Relaxed structures from a DFT study of P on Si's site at the C core of the basal 90° Shockley partial in SiC (P63mc)

They can include metastable forms and reference structures, such as a clean host or a free molecule. Learned potentials proposed many of the starting structures, and made any amorphous part.

The defect in the dipole's cell (C448PSi447, charge +1), relaxed in r2SCAN:
896
Lattice="19.5304 -20.1947 -1.4829 17.7455 20.1947 1.5496 0 0 12.3107" pbc="T T T"
C 7.012 -2.978 -0.085
Si 5.333 -2.255 -0.105
C 19.107 -17.969 -0.036
Si 20.903 -17.344 -0.036
C 20.985 -15.451 -0.012
C 15.69 -15.425 -0.016
Si 17.462 -14.801 -0.01
Si 22.774 -14.825 -0.005
C 17.5 -12.908 0.012
C 22.815 -12.921 0.022
Si 15.736 -12.276 0.014
Si 21.04 -12.285 0.02
Si 26.386 -12.314 0.047
C 10.429 -10.415 0.024
C 15.736 -10.396 0.033
C 21.052 -10.391 0.04
Si 13.963 -9.78 0.033
Si 19.271 -9.759 0.041
Si 24.618 -9.747 0.049
C 8.648 -7.951 0.005
Si 10.42 -7.358 0.037
C 31.813 -5.318 0.027
Si 6.934 -4.854 -0.033
Si 28.179 -4.575 0.036
C 33.737 -2.812 -0.009
C 28.169 -2.602 0.001
Si 31.968 -2.15 -0.024
C 26.401 -10.4 0.052
C 13.941 -7.9 0.052
C 19.25 -7.863 0.061
C 24.616 -7.832 0.065
C 29.973 -7.827 0.052
Si 15.696 -7.259 0.061
Si 21.022 -7.23 0.067
Si 26.399 -7.177 0.067
C 10.413 -5.507 0.061
C 15.644 -5.374 0.086
C 20.968 -5.339 0.089
C 26.384 -5.257 0.081
Si 12.14 -4.821 0.085
Si 17.392 -4.728 0.092
Si 22.737 -4.693 0.096
C 12.085 -2.932 0.133
C 17.276 -2.834 0.117
C 22.619 -2.799 0.126
Si 15.482 -2.22 0.126
Si 20.792 -2.187 0.12
Si 26.225 -2.075 0.133
C 20.574 -0.303 0.14
Si 18.769 0.323 0.13
Si 10.323 -2.409 0.156
C 15.251 -0.333 0.155
Si 13.426 0.275 0.199
Si 24.046 0.37 0.196
C 25.841 -0.22 0.301
C 9.897 -0.565 0.456
C 8.314 -0.556 1.097
C 29.622 -0.195 1.302
C 4.44 -2.873 1.447
Si 7.89 -2.397 1.44
Si 2.714 -2.214 1.449
C 2.938 -0.316 1.41
Si 4.763 0.292 1.361
Si 31.412 0.386 1.423
C 4.955 2.184 1.435
Si 6.784 2.779 1.424
Si 18.246 -17.332 1.505
C 23.659 -15.471 1.531
C 18.329 -15.441 1.526
Si 14.833 -14.777 1.527
Si 20.109 -14.811 1.531
C 14.857 -12.894 1.549
Si 7.767 -7.352 1.538
C 7.78 -5.494 1.52
C 31 -2.759 1.528
Si 34.67 -2.185 1.523
Si 29.209 -2.05 1.499
C 34.883 -0.291 1.487
Si 36.685 0.333 1.498
C 31.587 2.275 1.497
Si 33.361 2.882 1.51
Si 28.166 3.02 1.525
C 6.82 4.677 1.494
C 28.178 4.869 1.54
Si 8.616 5.283 1.544
Si 29.948 5.451 1.538
Si 10.43 10.439 1.544
C 15.8 12.31 1.53
C 21.1 12.284 1.533
Si 17.585 12.932 1.527
Si 22.871 12.886 1.535
Si 12.242 12.975 1.528
C 17.645 14.825 1.505
C 22.909 14.765 1.51
Si 14.099 15.485 1.502
Si 19.435 15.452 1.499
C 19.557 17.35 1.468
Si 17.812 17.996 1.468
C 20.152 -12.913 1.555
C 25.488 -12.947 1.577
Si 13.091 -12.272 1.551
Si 18.382 -12.282 1.555
Si 23.709 -12.293 1.567
C 13.088 -10.405 1.568
C 18.389 -10.394 1.575
C 23.726 -10.39 1.584
Si 11.313 -9.807 1.566
Si 16.613 -9.765 1.576
Si 21.941 -9.753 1.583
Si 27.291 -9.747 1.594
C 11.302 -7.944 1.577
C 16.588 -7.875 1.597
C 21.928 -7.851 1.602
C 27.296 -7.821 1.602
Si 13.054 -7.3 1.592
Si 18.352 -7.243 1.603
Si 23.707 -7.209 1.607
Si 29.079 -7.17 1.59
C 13.019 -5.424 1.62
C 18.294 -5.354 1.626
C 23.665 -5.311 1.628
C 29.093 -5.237 1.577
Si 9.543 -4.92 1.601
Si 14.753 -4.753 1.63
Si 20.054 -4.714 1.632
Si 30.925 -4.659 1.563
Si 25.445 -4.645 1.631
C 21.247 2.23 1.647
C 26.43 2.39 1.638
Si 17.702 2.838 1.641
Si 22.986 2.877 1.646
C 12.236 4.671 1.604
C 17.613 4.726 1.612
C 22.92 4.761 1.611
Si 14.028 5.336 1.603
Si 19.38 5.366 1.608
Si 24.663 5.431 1.596
C 8.639 7.207 1.56
C 13.99 7.239 1.58
C 19.338 7.258 1.584
C 24.642 7.301 1.578
C 29.954 7.32 1.558
Si 12.205 7.864 1.568
Si 17.559 7.881 1.579
Si 22.869 7.894 1.579
Si 28.18 7.921 1.562
C 12.205 9.774 1.552
C 17.55 9.771 1.557
C 22.856 9.767 1.562
Si 15.777 10.409 1.551
Si 21.089 10.397 1.556
Si 26.397 10.38 1.566
C 9.558 -3.087 1.664
C 14.65 -2.858 1.663
C 19.933 -2.82 1.656
C 25.351 -2.746 1.669
Si 12.868 -2.264 1.682
Si 18.126 -2.202 1.657
Si 23.486 -2.156 1.669
C 17.917 -0.316 1.671
C 23.217 -0.279 1.721
Si 16.106 0.308 1.683
Si 21.418 0.338 1.683
C 10.473 2.102 1.695
C 15.935 2.202 1.651
Si 12.318 2.78 1.656
C 12.571 -0.373 1.768
Si 10.703 0.163 1.906
Si 26.623 0.544 1.883
Si 7.509 0.19 2.74
Si 28.833 0.548 2.805
C 5.633 -0.35 2.872
C 19.107 -17.969 3.04
Si 20.903 -17.344 3.04
Si 6.935 -4.856 3.045
C 7.014 -2.979 2.993
Si 5.336 -2.254 2.973
C 32.239 -0.263 2.976
Si 2.075 0.322 2.957
Si 34.037 0.349 3.02
C 7.747 2.127 2.977
C 2.248 2.214 2.98
C 34.208 2.239 3.046
C 29.009 2.394 3.042
Si 4.058 2.829 2.976
Si 30.768 2.943 3.043
Si 5.924 5.337 3.035
C 14.976 14.841 3.044
C 20.29 14.809 3.044
Si 22.07 15.422 3.04
Si 16.779 15.466 3.039
C 16.897 17.364 3.013
C 20.985 -15.451 3.066
C 15.69 -15.425 3.062
Si 17.462 -14.801 3.068
Si 22.774 -14.824 3.074
C 17.5 -12.908 3.09
C 22.815 -12.921 3.1
Si 15.736 -12.276 3.091
Si 21.04 -12.285 3.098
Si 26.387 -12.315 3.123
C 10.429 -10.415 3.101
C 15.736 -10.396 3.111
C 21.052 -10.391 3.118
C 26.401 -10.4 3.13
Si 13.963 -9.78 3.111
Si 19.271 -9.759 3.119
Si 24.619 -9.747 3.127
C 8.648 -7.951 3.083
C 13.941 -7.9 3.129
C 19.25 -7.863 3.139
C 24.616 -7.832 3.143
C 29.973 -7.827 3.129
Si 10.42 -7.359 3.115
Si 15.696 -7.259 3.139
Si 21.022 -7.23 3.144
Si 26.399 -7.177 3.144
C 10.412 -5.507 3.139
C 31.813 -5.318 3.104
Si 28.179 -4.575 3.114
C 33.737 -2.812 3.069
C 28.169 -2.602 3.079
Si 31.968 -2.15 3.053
P 9.545 2.699 3.131
C 9.528 4.566 3.12
C 14.935 4.711 3.149
C 25.545 4.832 3.136
C 30.812 4.816 3.071
Si 11.34 5.293 3.135
Si 16.713 5.355 3.145
Si 22.03 5.382 3.146
Si 27.3 5.466 3.09
C 11.304 7.208 3.111
C 16.67 7.252 3.121
C 21.995 7.268 3.122
C 27.294 7.327 3.1
Si 9.531 7.866 3.095
Si 14.886 7.875 3.115
Si 20.22 7.884 3.119
Si 25.519 7.912 3.112
C 9.537 9.784 3.083
C 14.882 9.772 3.093
C 20.207 9.768 3.098
C 25.511 9.774 3.106
Si 13.106 10.417 3.087
Si 18.439 10.404 3.092
Si 23.738 10.385 3.098
C 13.126 12.327 3.069
C 18.458 12.3 3.069
C 23.739 12.26 3.079
Si 14.92 12.945 3.065
Si 20.234 12.918 3.068
C 15.644 -5.374 3.164
C 20.968 -5.339 3.166
C 26.384 -5.257 3.159
Si 12.14 -4.823 3.163
Si 17.392 -4.728 3.169
Si 22.737 -4.692 3.174
C 12.084 -2.934 3.211
C 17.276 -2.834 3.194
C 22.62 -2.799 3.204
Si 10.321 -2.42 3.234
Si 15.482 -2.22 3.204
Si 20.793 -2.187 3.198
Si 26.225 -2.075 3.21
C 15.252 -0.333 3.232
C 20.574 -0.303 3.217
Si 18.769 0.323 3.208
C 13.245 2.172 3.199
C 18.603 2.215 3.184
C 23.866 2.26 3.191
Si 15.027 2.821 3.184
Si 20.357 2.851 3.181
Si 25.569 2.97 3.175
C 20.274 4.738 3.151
Si 13.43 0.277 3.277
Si 24.046 0.37 3.274
C 25.841 -0.22 3.379
C 9.893 -0.58 3.529
C 8.31 -0.56 4.18
C 29.622 -0.195 4.38
Si 4.763 0.292 4.441
C 4.44 -2.873 4.523
Si 7.889 -2.398 4.521
Si 2.714 -2.214 4.526
C 2.937 -0.316 4.486
Si 31.412 0.386 4.501
C 4.953 2.185 4.5
Si 6.78 2.78 4.534
C 19.557 17.351 4.545
Si 17.812 17.996 4.546
C 18.011 19.892 4.519
Si 18.246 -17.333 4.582
C 23.658 -15.471 4.608
C 18.329 -15.441 4.603
Si 14.833 -14.777 4.605
Si 20.109 -14.811 4.608
C 14.857 -12.894 4.627
C 20.152 -12.913 4.632
Si 13.091 -12.272 4.628
Si 18.382 -12.282 4.633
Si 23.71 -12.292 4.645
C 13.088 -10.405 4.645
Si 11.313 -9.807 4.643
Si 7.767 -7.352 4.616
C 7.779 -5.494 4.599
Si 30.925 -4.659 4.64
C 31 -2.759 4.606
Si 34.67 -2.185 4.601
Si 29.209 -2.05 4.577
C 34.883 -0.291 4.564
Si 36.685 0.333 4.575
C 31.587 2.275 4.574
Si 33.361 2.882 4.587
Si 28.166 3.02 4.602
C 6.819 4.678 4.573
C 28.178 4.869 4.618
Si 29.948 5.451 4.616
C 8.64 7.206 4.627
C 29.954 7.32 4.636
Si 12.205 7.864 4.649
Si 28.18 7.921 4.64
C 12.205 9.774 4.627
C 17.55 9.771 4.635
C 22.856 9.767 4.64
Si 10.429 10.439 4.621
Si 15.777 10.409 4.628
Si 21.089 10.397 4.634
Si 26.397 10.379 4.643
C 15.8 12.31 4.607
C 21.1 12.284 4.611
Si 17.585 12.932 4.604
Si 22.871 12.886 4.612
Si 12.242 12.975 4.605
C 17.645 14.825 4.582
C 22.909 14.765 4.588
Si 14.1 15.486 4.579
Si 19.435 15.452 4.577
C 25.489 -12.945 4.655
C 18.389 -10.394 4.653
C 23.725 -10.389 4.661
Si 16.613 -9.765 4.654
Si 21.941 -9.753 4.661
Si 27.291 -9.746 4.672
C 11.302 -7.944 4.654
C 16.588 -7.875 4.674
C 21.928 -7.85 4.68
C 27.296 -7.82 4.679
Si 13.054 -7.3 4.67
Si 18.352 -7.243 4.681
Si 23.706 -7.209 4.685
Si 29.079 -7.17 4.667
C 13.019 -5.424 4.698
C 18.294 -5.354 4.704
C 23.665 -5.31 4.706
C 29.093 -5.237 4.654
Si 9.542 -4.921 4.68
Si 14.752 -4.753 4.707
Si 20.054 -4.713 4.71
Si 25.445 -4.645 4.709
C 9.557 -3.088 4.745
C 14.65 -2.857 4.74
C 19.933 -2.82 4.734
C 25.351 -2.746 4.746
Si 18.125 -2.202 4.734
Si 23.486 -2.156 4.747
C 17.917 -0.316 4.748
C 10.471 2.109 4.679
C 15.935 2.202 4.729
C 21.247 2.23 4.725
C 26.43 2.39 4.716
Si 12.314 2.782 4.715
Si 17.702 2.838 4.719
Si 22.986 2.877 4.724
C 12.238 4.674 4.684
C 17.613 4.726 4.69
C 22.92 4.761 4.689
Si 8.617 5.282 4.655
Si 14.028 5.336 4.683
Si 19.38 5.366 4.686
Si 24.663 5.431 4.674
C 13.991 7.24 4.657
C 19.338 7.258 4.661
C 24.642 7.301 4.655
Si 17.559 7.881 4.657
Si 22.869 7.894 4.657
Si 12.867 -2.263 4.759
C 12.57 -0.371 4.841
C 23.217 -0.279 4.799
Si 16.106 0.308 4.761
Si 21.418 0.338 4.761
Si 10.699 0.171 4.965
Si 26.623 0.544 4.961
Si 7.486 0.202 5.828
Si 28.833 0.548 5.883
C 5.621 -0.359 5.952
Si 2.075 0.321 6.034
C 7.683 2.105 6.048
C 19.107 -17.97 6.118
Si 20.903 -17.345 6.118
C 20.985 -15.451 6.143
C 15.69 -15.425 6.14
Si 17.463 -14.801 6.146
Si 6.934 -4.855 6.123
C 7.012 -2.979 6.071
C 33.737 -2.812 6.146
Si 5.332 -2.256 6.052
Si 31.968 -2.149 6.131
C 32.239 -0.263 6.053
Si 34.037 0.349 6.098
C 2.247 2.213 6.056
C 34.208 2.239 6.124
C 29.009 2.394 6.119
Si 4.058 2.828 6.053
Si 30.768 2.943 6.121
C 30.812 4.817 6.149
Si 5.925 5.338 6.117
C 13.126 12.327 6.147
C 18.458 12.3 6.147
Si 14.92 12.945 6.143
Si 20.234 12.918 6.145
C 14.976 14.841 6.122
C 20.29 14.809 6.121
Si 22.07 15.421 6.118
Si 16.779 15.466 6.117
C 16.897 17.364 6.09
Si 22.774 -14.825 6.151
C 17.5 -12.908 6.168
C 22.815 -12.921 6.177
Si 15.736 -12.276 6.169
Si 21.04 -12.285 6.176
Si 26.387 -12.31 6.202
C 10.429 -10.415 6.179
C 15.736 -10.396 6.188
C 21.052 -10.391 6.195
C 26.399 -10.396 6.207
Si 13.963 -9.78 6.188
Si 19.272 -9.759 6.196
Si 24.618 -9.746 6.205
C 8.648 -7.951 6.161
C 13.941 -7.9 6.207
C 19.25 -7.863 6.216
C 24.616 -7.831 6.221
C 29.972 -7.826 6.206
Si 10.42 -7.358 6.193
Si 15.696 -7.259 6.216
Si 21.022 -7.23 6.222
Si 26.399 -7.176 6.222
C 10.412 -5.507 6.218
C 15.644 -5.374 6.241
C 20.968 -5.339 6.244
C 26.384 -5.257 6.236
C 31.813 -5.318 6.182
Si 12.14 -4.821 6.24
Si 17.392 -4.728 6.247
Si 28.179 -4.575 6.191
C 28.17 -2.602 6.156
Si 9.524 2.703 6.221
C 9.526 4.626 6.198
C 14.933 4.71 6.227
C 20.274 4.738 6.229
C 25.545 4.832 6.214
Si 11.322 5.301 6.216
Si 16.711 5.354 6.223
Si 22.03 5.382 6.223
Si 27.3 5.466 6.168
C 11.31 7.219 6.189
C 16.67 7.252 6.198
C 21.995 7.268 6.2
C 27.294 7.327 6.177
Si 9.532 7.865 6.173
Si 14.886 7.875 6.193
Si 20.22 7.884 6.197
Si 25.519 7.912 6.19
C 9.536 9.785 6.159
C 14.882 9.772 6.171
C 20.207 9.768 6.176
C 25.511 9.774 6.183
Si 13.105 10.417 6.164
Si 18.439 10.404 6.17
Si 23.738 10.385 6.176
C 23.739 12.26 6.156
Si 22.737 -4.692 6.251
C 12.084 -2.933 6.288
C 17.276 -2.834 6.271
C 22.619 -2.799 6.281
Si 10.322 -2.411 6.31
Si 15.481 -2.22 6.281
Si 20.792 -2.187 6.276
Si 26.225 -2.075 6.288
C 15.25 -0.332 6.308
C 20.574 -0.303 6.295
Si 18.769 0.323 6.286
C 13.229 2.171 6.271
C 18.602 2.215 6.262
C 23.865 2.26 6.269
Si 15.017 2.819 6.259
Si 20.356 2.851 6.258
Si 25.569 2.97 6.253
Si 13.425 0.277 6.355
Si 24.046 0.37 6.352
C 25.841 -0.22 6.457
C 9.895 -0.568 6.604
C 8.31 -0.557 7.254
C 29.622 -0.195 7.457
Si 4.757 0.292 7.52
C 4.438 -2.875 7.602
Si 7.89 -2.393 7.597
Si 2.713 -2.214 7.604
C 2.933 -0.318 7.564
C 34.882 -0.291 7.642
Si 31.412 0.386 7.579
C 4.939 2.184 7.584
Si 6.772 2.77 7.599
C 6.819 4.677 7.65
C 19.557 17.35 7.622
Si 17.812 17.996 7.623
C 18.011 19.892 7.596
Si 18.247 -17.333 7.66
C 23.657 -15.471 7.686
C 18.33 -15.441 7.681
Si 14.833 -14.777 7.682
Si 20.11 -14.812 7.686
C 14.857 -12.894 7.704
C 20.152 -12.913 7.71
C 25.488 -12.944 7.732
Si 13.091 -12.272 7.706
Si 18.382 -12.282 7.711
Si 23.71 -12.292 7.722
C 13.088 -10.405 7.723
C 18.389 -10.394 7.731
C 23.725 -10.389 7.739
Si 11.313 -9.807 7.721
Si 16.613 -9.765 7.731
Si 21.941 -9.753 7.739
Si 27.29 -9.745 7.75
C 11.302 -7.944 7.732
Si 7.767 -7.351 7.693
Si 13.054 -7.299 7.748
Si 29.079 -7.17 7.745
C 7.78 -5.493 7.676
C 29.093 -5.236 7.732
Si 30.925 -4.659 7.718
C 31 -2.759 7.684
Si 34.67 -2.185 7.678
Si 29.209 -2.05 7.655
Si 36.685 0.333 7.653
C 31.588 2.275 7.652
Si 33.361 2.882 7.665
Si 28.166 3.02 7.68
C 28.178 4.869 7.696
Si 8.622 5.293 7.721
Si 29.948 5.451 7.693
C 8.636 7.22 7.71
C 13.991 7.24 7.734
C 19.338 7.258 7.739
C 24.642 7.301 7.733
C 29.954 7.32 7.714
Si 12.206 7.867 7.727
Si 17.559 7.881 7.734
Si 22.869 7.894 7.735
Si 28.18 7.921 7.718
C 12.206 9.777 7.706
C 17.55 9.771 7.712
C 22.856 9.767 7.718
Si 10.429 10.439 7.699
Si 15.777 10.409 7.706
Si 21.089 10.397 7.711
Si 26.397 10.38 7.721
C 15.8 12.31 7.685
C 21.099 12.284 7.689
Si 17.585 12.932 7.682
Si 22.871 12.886 7.69
Si 12.242 12.975 7.683
C 17.645 14.825 7.66
C 22.909 14.765 7.666
Si 14.1 15.486 7.657
Si 19.435 15.452 7.655
C 16.588 -7.875 7.752
C 21.928 -7.85 7.758
C 27.296 -7.819 7.757
Si 18.352 -7.243 7.758
Si 23.706 -7.208 7.763
C 13.019 -5.423 7.775
C 18.294 -5.354 7.781
C 23.665 -5.31 7.783
Si 9.543 -4.918 7.757
Si 14.753 -4.753 7.785
Si 20.053 -4.713 7.787
Si 25.445 -4.645 7.787
C 9.559 -3.084 7.821
C 14.651 -2.859 7.818
C 19.933 -2.82 7.812
C 25.351 -2.746 7.824
Si 12.869 -2.262 7.838
Si 18.125 -2.202 7.812
Si 23.486 -2.156 7.825
C 17.916 -0.315 7.826
Si 16.105 0.308 7.838
Si 21.417 0.338 7.838
C 10.508 2.086 7.791
C 15.93 2.202 7.804
C 21.247 2.23 7.803
C 26.43 2.39 7.794
Si 12.302 2.773 7.803
Si 17.699 2.838 7.795
Si 22.986 2.877 7.801
C 12.235 4.673 7.76
C 17.612 4.726 7.767
C 22.92 4.761 7.766
Si 14.022 5.334 7.76
Si 19.379 5.365 7.763
Si 24.663 5.431 7.752
C 12.574 -0.376 7.92
C 23.217 -0.279 7.877
Si 10.707 0.184 8.047
Si 26.623 0.544 8.038
Si 7.489 0.205 8.902
C 5.621 -0.359 9.029
Si 28.833 0.548 8.961
C 7.012 -2.978 9.148
Si 5.333 -2.255 9.128
C 32.239 -0.263 9.131
Si 2.073 0.321 9.112
C 7.685 2.105 9.123
C 2.243 2.213 9.136
Si 4.053 2.828 9.131
C 19.107 -17.97 9.197
Si 20.903 -17.345 9.197
C 20.985 -15.451 9.222
C 15.69 -15.425 9.217
Si 17.462 -14.801 9.223
Si 22.774 -14.825 9.228
C 17.5 -12.908 9.245
Si 15.736 -12.276 9.247
C 8.648 -7.95 9.238
Si 6.934 -4.854 9.2
C 33.737 -2.812 9.224
C 28.17 -2.602 9.234
Si 31.968 -2.15 9.209
Si 34.037 0.349 9.176
C 34.208 2.239 9.202
C 29.009 2.394 9.197
Si 30.768 2.943 9.199
C 30.812 4.817 9.227
Si 5.926 5.336 9.189
Si 27.3 5.466 9.246
Si 9.531 7.87 9.25
C 9.536 9.788 9.238
C 14.881 9.772 9.249
Si 13.105 10.418 9.242
Si 18.438 10.404 9.247
C 13.126 12.328 9.225
C 18.457 12.3 9.225
C 23.739 12.26 9.234
Si 14.92 12.945 9.22
Si 20.234 12.918 9.223
C 14.976 14.841 9.2
C 20.289 14.808 9.199
Si 22.07 15.421 9.196
Si 16.779 15.466 9.195
C 16.897 17.363 9.168
C 22.815 -12.921 9.255
Si 21.04 -12.285 9.253
Si 26.387 -12.31 9.278
C 10.428 -10.415 9.257
C 15.736 -10.396 9.266
C 21.052 -10.391 9.273
C 26.399 -10.396 9.285
Si 13.963 -9.779 9.266
Si 19.272 -9.759 9.274
Si 24.618 -9.746 9.282
C 13.941 -7.9 9.285
C 19.25 -7.863 9.294
C 24.616 -7.831 9.298
C 29.972 -7.826 9.285
Si 10.42 -7.357 9.271
Si 15.696 -7.259 9.294
Si 21.022 -7.23 9.3
Si 26.399 -7.176 9.3
C 10.412 -5.506 9.295
C 15.644 -5.374 9.319
C 20.968 -5.339 9.322
C 26.384 -5.257 9.314
C 31.813 -5.318 9.26
Si 12.14 -4.82 9.318
Si 17.392 -4.728 9.325
Si 22.737 -4.692 9.329
Si 28.179 -4.575 9.269
C 17.276 -2.834 9.349
C 18.6 2.215 9.339
C 23.866 2.26 9.346
Si 9.539 2.695 9.29
Si 15.017 2.819 9.339
Si 20.355 2.851 9.336
Si 25.569 2.97 9.331
C 9.527 4.627 9.273
C 14.933 4.71 9.305
C 20.274 4.737 9.307
C 25.545 4.832 9.291
Si 11.32 5.301 9.289
Si 16.71 5.354 9.301
Si 22.03 5.382 9.301
C 11.31 7.221 9.266
C 16.67 7.252 9.276
C 21.995 7.268 9.277
C 27.294 7.327 9.255
Si 14.886 7.875 9.27
Si 20.22 7.884 9.274
Si 25.519 7.912 9.268
C 20.207 9.768 9.254
C 25.511 9.774 9.261
Si 23.738 10.386 9.254
C 12.084 -2.933 9.366
C 22.619 -2.799 9.359
Si 10.322 -2.408 9.389
Si 15.482 -2.22 9.359
Si 20.792 -2.187 9.353
Si 26.225 -2.075 9.366
C 15.252 -0.333 9.386
C 20.573 -0.303 9.373
Si 13.428 0.278 9.432
Si 18.768 0.323 9.363
Si 24.046 0.37 9.429
C 13.24 2.171 9.354
C 25.841 -0.22 9.534
C 9.897 -0.571 9.685
C 8.31 -0.556 10.333
C 29.622 -0.195 10.535
C 2.934 -0.318 10.642
Si 4.758 0.292 10.595
Si 18.246 -17.333 10.738
C 4.438 -2.875 10.679
Si 7.89 -2.393 10.673
Si 2.713 -2.214 10.682
Si 29.209 -2.05 10.732
C 34.883 -0.291 10.72
Si 36.685 0.333 10.731
Si 31.412 0.386 10.656
C 4.94 2.184 10.661
C 31.588 2.275 10.73
Si 6.772 2.77 10.665
Si 33.361 2.882 10.743
C 6.819 4.677 10.726
C 17.645 14.825 10.737
C 22.909 14.765 10.743
Si 14.1 15.486 10.735
Si 19.435 15.452 10.732
C 19.556 17.35 10.701
Si 17.811 17.995 10.701
C 18.009 19.892 10.674
C 23.658 -15.471 10.764
C 18.329 -15.441 10.759
Si 14.833 -14.777 10.76
Si 20.109 -14.811 10.764
C 14.857 -12.894 10.782
C 20.152 -12.913 10.788
C 25.489 -12.945 10.81
Si 13.091 -12.272 10.784
Si 18.382 -12.282 10.788
Si 23.71 -12.292 10.8
C 13.088 -10.405 10.801
C 18.389 -10.394 10.808
C 23.726 -10.389 10.817
Si 11.313 -9.807 10.799
Si 16.613 -9.765 10.809
Si 21.941 -9.753 10.816
Si 27.291 -9.746 10.827
C 11.302 -7.944 10.81
C 16.588 -7.875 10.83
C 21.928 -7.85 10.835
C 27.296 -7.82 10.835
Si 7.767 -7.351 10.771
Si 13.054 -7.299 10.826
Si 18.352 -7.243 10.836
Si 23.706 -7.209 10.841
Si 29.079 -7.17 10.823
C 7.78 -5.493 10.754
C 29.093 -5.237 10.81
Si 9.543 -4.918 10.835
Si 30.925 -4.659 10.796
C 31 -2.759 10.761
Si 34.67 -2.185 10.756
Si 28.166 3.02 10.758
C 12.235 4.673 10.837
C 17.612 4.726 10.845
C 22.92 4.761 10.844
C 28.178 4.869 10.773
Si 8.622 5.293 10.788
Si 14.022 5.334 10.836
Si 19.379 5.365 10.841
Si 24.663 5.431 10.829
Si 29.948 5.451 10.771
C 8.636 7.22 10.788
C 13.991 7.24 10.812
C 19.338 7.258 10.817
C 24.642 7.301 10.811
C 29.954 7.32 10.792
Si 12.206 7.867 10.802
Si 17.559 7.88 10.812
Si 22.869 7.894 10.812
Si 28.18 7.921 10.795
C 12.206 9.777 10.784
C 17.55 9.771 10.79
C 22.856 9.767 10.795
Si 10.429 10.439 10.777
Si 15.777 10.409 10.784
Si 21.089 10.397 10.789
Si 26.397 10.38 10.799
C 15.8 12.31 10.763
C 21.1 12.284 10.766
Si 17.584 12.932 10.76
Si 22.871 12.886 10.768
Si 12.242 12.975 10.761
C 13.019 -5.423 10.853
C 18.294 -5.354 10.859
C 23.665 -5.31 10.861
Si 14.753 -4.753 10.863
Si 20.053 -4.713 10.865
Si 25.445 -4.645 10.864
C 9.558 -3.084 10.9
C 14.651 -2.859 10.895
C 19.933 -2.82 10.889
C 25.351 -2.746 10.902
Si 12.87 -2.263 10.914
Si 18.125 -2.202 10.89
Si 23.486 -2.156 10.903
C 17.916 -0.316 10.904
Si 16.105 0.308 10.916
Si 21.417 0.338 10.916
C 10.51 2.085 10.89
C 15.931 2.202 10.885
C 21.247 2.23 10.88
C 26.43 2.39 10.872
Si 12.303 2.772 10.88
Si 17.699 2.837 10.875
Si 22.986 2.877 10.879
C 12.575 -0.377 10.998
C 23.217 -0.279 10.954
Si 10.708 0.183 11.124
Si 26.623 0.544 11.116
Si 7.489 0.203 11.975
Si 28.833 0.548 12.038
C 5.623 -0.359 12.105
C 32.239 -0.263 12.209
Si 2.075 0.321 12.19
C 7.684 2.106 12.198
C 2.248 2.213 12.216
Si 4.06 2.828 12.209
C 16.897 17.363 12.246
Si 34.037 0.349 12.253
C 34.208 2.239 12.28
C 29.009 2.395 12.275
Si 30.768 2.943 12.276
C 9.526 4.627 12.348
C 30.812 4.817 12.304
Si 5.925 5.337 12.262
Si 27.3 5.466 12.323
C 11.31 7.218 12.343
C 27.294 7.327 12.333
Si 9.532 7.865 12.327
Si 14.886 7.875 12.347
Si 25.519 7.912 12.345
C 9.536 9.785 12.317
C 14.882 9.772 12.327
C 20.207 9.768 12.331
C 25.511 9.774 12.339
Si 13.105 10.417 12.32
Si 18.438 10.404 12.325
Si 23.738 10.386 12.331
C 13.126 12.327 12.303
C 18.457 12.3 12.302
C 23.739 12.26 12.312
Si 14.92 12.945 12.298
Si 20.234 12.918 12.301
C 14.976 14.841 12.277
C 20.29 14.808 12.277
Si 22.07 15.421 12.273
Si 16.779 15.466 12.272
C 13.23 2.169 12.438
C 18.602 2.215 12.417
C 23.865 2.26 12.424
Si 9.524 2.704 12.357
Si 15.018 2.819 12.42
Si 20.356 2.851 12.413
Si 25.569 2.97 12.408
C 14.933 4.709 12.382
C 20.274 4.738 12.384
C 25.545 4.832 12.369
Si 11.322 5.301 12.362
Si 16.711 5.354 12.378
Si 22.03 5.382 12.379
C 16.67 7.252 12.354
C 21.995 7.268 12.355
Si 20.22 7.884 12.352
C 18.011 19.892 13.753
